Simulation summary

InAl3As4 (indium aluminum arsenide) (Cm) was studied in GGA-PBEsol, where its cell volume per atom equals 24.1 Å^3/atom.
Within PET-MAD-S 1.6 (machine-learned potential), Ba4Pt2LiAuAs4 (Imm2) is found to have a cell volume per atom of 26.5 Å^3/atom.
Pb1 Se2 Sn1 Te1 (R3m) was studied in rVV10, where its cell volume per atom equals 30.2 Å^3/atom.
intermetallic Li4MgHg3 (Im-3m) was studied in MACE-MPA-0 (machine-learned potential), where its cell volume per atom equals 18.3 Å^3/atom.
MgHg4Te5 (magnesium mercury telluride) (I-4m2) was studied in PET-OMAD-S (machine-learned potential), where its cell volume per atom equals 34.4 Å^3/atom.
Within MACE-MPA-0+D3(BJ) (machine-learned potential), NaLuO2 (sodium lutetium oxide) (I41/amd) is found to have a cell volume per atom of 12.6 Å^3/atom.
Bi1 Br1 Cd1 O2 (P21/m) was studied in MACE-MPA-0+D3(BJ) (machine-learned potential), where its cell volume per atom equals 20.1 Å^3/atom.
Within GGA-PBEsol, intermetallic HfTa3 (Cmmm) is found to have a cell volume per atom of 18.5 Å^3/atom.